With PBEsol, we obtain for cubic RuS2 (space group No. 205) (using the RuSe2 cell parameters) (remark: without LO-TO splitting) a top optical phonon of 332 cm⁻¹.